Calculated properties

| compound | system | functional | result |
|---|---|---|---|
| aluminium nitride (AlN) | Zn–Zr defect pair (Zn_Al–Zr_Al), spin-1/2 center with charge +1, near-Cs symmetry | r2SCAN on HSE06 geometries | net spin on all the Al atoms 0.00 electrons; net spin on all the N atoms 0.94 electrons; net spin on all the Zn atoms 0.06 electrons; net spin on all the Zr atoms 0.00 electrons |
| gallium(III) nitride (GaN) | Al–Mn defect pair (Al_Ga–Mn_Ga), charge state 0, S = 2, approximately Cs symmetry | r2SCAN on HSE06 geometries | net spin on all the Al atoms 0.01 electrons; net spin on all the Ga atoms 0.11 electrons; net spin on all the Mn atoms 3.72 electrons; net spin on all the N atoms 0.15 electrons |